Computed values

Calculations on a defect pair of Si on the C site and a Ti substitutional on Si in 4H-SiC (4H polytype, charge -1, spin 1/2, on the quasi-cubic site of C and the quasi-cubic site of Si, about Cs symmetry, nucleus: Si with 4 C at 1.84 to 1.89 Å, 3.16 Å from the atom with the most spin, mean of 2 alike) with r²SCAN on HSE06 geometries (remark: a mean over unlike nuclei or directions) yield a Voronoi spin population of the atom of 0.006 electrons.
Calculations on Au on Si's site next to Te on Si's site in diamond cubic Si (Fd-3m) (charge +1, spin 1, about C3v symmetry, nucleus: Au with 3 Si at 2.40 Å and 1 Te at 2.74 Å, part of the defect and with the most spin) with DD-PBE0 on HSE06 geometries (remark: the ground state is unsure) yield a Voronoi spin population of the atom of 0.333 electrons.